CaLa2SbN (#123), neutral V_Ca center, 30-atom cell, from the pure elements by MACE-MPA-0 (machine-learned potential) => defect formation energy 0.15 eV
MgCd2SSe2(100) surface (#36), 6.3 Å film by GGA-PBEsol => ionization energy 6.17 eV